DFT-r2SCAN predicts that GaCa6N5 (space group P63/mcm) has a crystallographic density D_x of 3.04 g cm⁻³, an energy above the convex hull of competing phases of -16 meV per atom and a cohesive energy E_c of 4.25 eV/atom. DFT-r2SCAN predicts that CaPtSi2 (space group Cmcm) has a crystallographic density D_x of 6.50 g cm⁻³, an energy above the convex hull of competing phases of 10 meV per atom, a cohesive energy E_c of 5.13 eV/atom and an electronic DOS g(E_F) of 0.37 per eV per atom. DFT-HSE06 gives V8CrCa7O16 (space group P1) a crystallographic density D_x of 4.53 g cm⁻³ and an energy above the convex hull of competing phases of 46 meV per atom. r2SCAN+rVV10 gives IrSb2C3O3F13 (space group P-1) a crystallographic density D_x of 3.86 g cm⁻³, an energy above the convex hull of competing phases of 104 meV per atom and a cohesive energy E_c of 4.47 eV/atom. DFT-r2SCAN predicts that Tm2BaSe4 (space group Pnma) has a crystallographic density D_x of 6.66 g cm⁻³ and an energy above the convex hull of competing phases of -58 meV per atom. r2SCANh gives Cd8MnGe7P16 (space group I-4) a crystallographic density D_x of 4.55 g cm⁻³ and an energy above the convex hull of competing phases of 45 meV per atom. DFT-r2SCAN gives Ti4TaAl3 (space group P4/mmm) a crystallographic density D_x of 5.73 g cm⁻³, an energy above the convex hull of competing phases of 34 meV per atom, a cohesive energy E_c of 5.02 eV/atom and an electronic DOS g(E_F) of 0.67 per eV per atom. r2SCAN+rVV10 gives S2I2O11 (iodyl disulfate) (space group P21/c) a crystallographic density D_x of 4.02 g cm⁻³, an energy above the convex hull of competing phases of -31 meV per atom and a cohesive energy E_c of 3.50 eV/atom. r2SCAN+rVV10 predicts that Bi10Te3 (space group R-3m) has a crystallographic density D_x of 8.91 g cm⁻³, an energy above the convex hull of competing phases of 6 meV per atom, a cohesive energy E_c of 2.62 eV/atom and an electronic DOS g(E_F) of 0.06 per eV per atom. DFT-r2SCAN predicts that SnZr4C2 (space group Cmcm) has a crystallographic density D_x of 6.93 g cm⁻³, an energy above the convex hull of competing phases of 77 meV per atom, a cohesive energy E_c of 6.68 eV/atom and an electronic DOS g(E_F) of 0.39 per eV per atom. r2SCAN+rVV10 predicts that Al2SeO6 (space group P42/mnm) has a crystallographic density D_x of 4.78 g cm⁻³, an energy above the convex hull of competing phases of 9 meV per atom and a cohesive energy E_c of 5.19 eV/atom. DFT-r2SCAN predicts that Al24CuB7N32 (space group P1) has a crystallographic density D_x of 3.30 g cm⁻³, an energy above the convex hull of competing phases of 237 meV per atom and a cohesive energy E_c of 5.77 eV/atom. DFT-r2SCAN predicts that Cu2SiS3 (space group Imm2) has a crystallographic density D_x of 3.98 g cm⁻³ and an energy above the convex hull of competing phases of 18 meV per atom. Experiment gives Cu2SiS3 (hexagonal (wurtzite), P63mc) a density of 3.81 g/cm³ (experimental, not X-ray). revTPSS predicts that Cu5Ge2 (space group Cmcm) has a crystallographic density D_x of 8.46 g cm⁻³ and an electronic DOS g(E_F) of 0.34 per eV per atom. DFT-r2SCAN gives PtErAs (space group P63/mmc) a crystallographic density D_x of 12.35 g cm⁻³, an energy above the convex hull of competing phases of 14 meV per atom and an electronic DOS g(E_F) of 0.21 per eV per atom. DFT-r2SCAN predicts that GaAuO2 (space group P63/mmc) has a crystallographic density D_x of 10.27 g cm⁻³, an energy above the convex hull of competing phases of -3 meV per atom and a cohesive energy E_c of 4.28 eV/atom.